Simulation summary

At the HISS level, Zn on Al's site near the interface of amorphous Al2O3 on amorphous In3GaZn2O8 (2.3 Å into the amorphous Al2O3 from interface 2, at a site bonded to 4 O) (remark: one site in one model; shallow levels aren't counted) shows a stable charge with the Fermi level at the VBM of amorphous In3GaZn2O8 of 0.00 e and a stable charge with the Fermi level at the CBM of amorphous In3GaZn2O8 of -1 e.
At the HISS level, Ga_Hf defect near the interface between amorphous HfO2 and the amorphous In3GaZn2O8 beneath it (interface 1, depth 5.8 Å into a-HfO2, 6 oxygen neighbors) (remark: one site in one model; shallow levels aren't counted) shows a stable charge with the Fermi level at the VBM of amorphous In3GaZn2O8 of 1 e and a stable charge with the Fermi level at the CBM of amorphous In3GaZn2O8 of -1 e.